Computed values

- Sc6SeO12 (R-3): DFT (r2SCAN) crystal density 4.32 g cm⁻³, energy above the convex hull of competing phases 2 meV atom⁻¹, cohesive energy 6.40 eV/atom
- InMoB (Cmcm): r2SCAN+rVV10 crystal density 8.29 g cm⁻³, energy above the convex hull of competing phases 186 meV atom⁻¹, cohesive energy 5.16 eV/atom, Fermi-level density of states 0.45 per eV per atom
- Mg3Li15N7 (P3m1): DFT (r2SCAN) crystal density 2.01 g cm⁻³, energy above the convex hull of competing phases 14 meV atom⁻¹
- TcBr3 (Pmmn), no spin: r2SCAN+rVV10 crystal density 5.32 g cm⁻³, cohesive energy 3.22 eV/atom, Fermi-level density of states 1.261 per eV per atom